Simulation summary

At the PBE0-D3(BJ)//ωB97X-D3(BJ) level, gaseous SnH3(OMe) (name: trihydrido(methoxo)tin) (remark: not checked against measurements; the ion is at best metastable) shows an adiabatic electron affinity of 0.07 eV and an anion vertical detachment energy of 1.57 eV.